La<sub>3</sub>IrAu (110) surface (space group Cmcm, orthorhombic), film thickness 11.9 Å by r2SCAN => surface energy per unit area 0.9 J m-2
ordered Cd<sub>0.25</sub>Zn<sub>0.75</sub>Te (space group P1, triclinic), Cd-site Al, 1 in every 4 substituted by HSE06 (remark: doubtful: it includes the strain energy of another functional's geometry) => substitution energy 1.5 eV
ScAgZrSe<sub>4</sub> (space group Imma, orthorhombic), Sc-site Al, 1 in every 4 substituted by DD-RSH-CAM => calculated largest eigenvalue gap in the neighborhood of the Fermi level 1.218 eV, calculated electronic gap between occupied and empty levels 1.218 eV
Ti2VC (space group P63/mmc), (11-20) surface, 7.3 Å film by vdW-DF3-opt2 => electronic DOS in a window of about ±0.2 eV centered on the Fermi energy 0.834 states/eV per atom
SrPd<sub>2</sub>SnAs (space group P4/nmm, tetragonal), neutral vacant Sn site, 30 atoms per supercell by r2SCAN => electronic DOS in a window of about ±0.4 eV centered on the Fermi energy 0.418 states/eV per atom
Hf2SSe7Ta2 (space group P3m1), neutral Hf vacancy (V_{Hf}) (site 1 of 2), 36-atom supercell, referenced to the pure elements by r2SCAN (remark: doubtful: it includes the strain energy of another functional's geometry) => energy of formation 7.2 eV
MgMnSe<sub>2</sub>O<sub>8</sub> (space group I-4m2, tetragonal), neutral Mg antisite on the Se site (site 2 of 2), 36 atoms per supercell by r2SCAN => total magnetic moment per cell 11 μ_B
TiVO<sub>4</sub> (space group Pmc2<sub>1</sub>, orthorhombic), vanadium-site Fe, 1 in every 4 substituted by PBEsol+DMFT => largest lasting magnetic moment of any d shell in the paramagnetic regime 4.618 μ_B, instantaneous d-shell moment (maximum over sites) 4.660 μ_B
InGa4NAs4 (space group Cm) by r2SCAN+D3(BJ)-ATM => calculated VBM–CBM gap 0.0 eV
Hf<sub>3</sub>Co<sub>2</sub>Zn<sub>3</sub> (10-10) surface (space group P-62m, hexagonal), film thickness 11.6 Å by r2SCAN => calculated VBM–CBM gap 0.0 eV
silicon telluride (Si<sub>2</sub>Te<sub>3</sub>), neutral Si antisite on the Te site in a sheet, 30 atoms per supercell by PBEsol => E<sub>vac</sub> − E<sub>F</sub> 4.5 eV
Cs2SnHgBr6 (space group Fm-3m), neutral Sn interstitial, 40-atom cell, from the pure elements by BLYP (remark: doubtful: it includes the strain energy of another functional's geometry) => energy of formation 1.9 eV
Cu<sub>2</sub>SbTe<sub>3</sub> (space group Cc, monoclinic), Cu-site Cd (site 1 of 2), 1 in every 12 substituted by r2SCAN+rVV10 (remark: doubtful: it includes the strain energy of another functional's geometry) => substitution energy -0.6 eV
ordered YAgZr<sub>0.5</sub>Ti<sub>0.5</sub>S<sub>4</sub> (space group C2/m, monoclinic) by r2SCAN => formation enthalpy -1.6 eV/atom
Li<sub>2</sub>CeN<sub>2</sub> (space group P-3m1, trigonal) by N12 => mean atomic volume 12 Å³ per atom
PtSeTe (space group P3m1), neutral Se vacancy (site 2 of 4), 36-atom cell by HSE06 => electronic DOS in a window of about ±0.4 eV centered on the Fermi energy 0.305 states/eV per atom